Q: What does DFT (PBEsol) give for the (100) surface of PtZn3 (I4/mmm) (7.6 Å film)?
A: The work function φ is 4.42 eV.

Task: estimate the HSEsol result for the (10-10) surface of MoCo5 (P-62m) (3.8 Å film) (remark: doubtful).
Answer: work function φ 4.11 eV

Task: estimate the r2SCAN+D3(BJ) result for AgOF(010) (C2/m, no. 12) (film thickness 7.2 Å) (remark: doubtful: the cell's symmetry or starting geometry may have kept it from a lower structure).
Answer: work function φ 5.39 eV

Task: estimate the HISS result for Hf$_4$Fe(100) (I4/m, no. 87) (film thickness 3.8 Å).
Answer: work function φ 3.86 eV

Task: estimate the DFT (PBEsol) result for Sc$_2$MnRh$_3$(010) (Cmmm, no. 65) (film thickness 13.1 Å).
Answer: work function φ 4.07 eV

Q: What does r2SCAN+SOC give for AuCu$_5$(100) (Cmmm, no. 65) (film thickness 7.3 Å) (remark: doubtful: the k-mesh, or the interpolation on it, may be too coarse)?
A: The work function φ is 4.66 eV.

Task: estimate the HSE06 hybrid DFT result for a (11$\bar{2}$0)-oriented slab of MgYPt$_4$Al$_2$ (slab thickness of about 9 Å, surface indexed in the ordered cell).
Answer: work function φ 4.37 eV

Task: estimate the r2SCAN meta-GGA result for FeCoPt$_4$Ni$_2$(100) (I4/mmm, no. 139) (film thickness 7.6 Å).
Answer: work function φ 5.09 eV

Task: estimate the r2SCAN meta-GGA result for the (100) surface of ZrTiSn (I4/mmm) (7.9 Å film).
Answer: work function φ 4.06 eV

Q: What does r2SCAN meta-GGA give for InAu$_2$Sb(11$\bar{2}$0) (P$\bar{6}$m2, no. 187) (film thickness 6.5 Å)?
A: The work function φ is 4.63 eV.

Task: estimate the r2SCAN+SOC result for the neutral point defect V$_{Se}$ in a sheet of ordered LaSe$_{0.5}$S$_{0.5}$Te$_2$ (32-atom supercell) (remark: doubtful).
Answer: work function φ 4.60 eV

Task: estimate the optB88-vdW result for ordered Hf$_{0.5}$Zr$_{0.5}$N(11$\bar{2}$0) (P$\bar{6}$m2, no. 187) (film thickness 6.3 Å).
Answer: work function φ 3.94 eV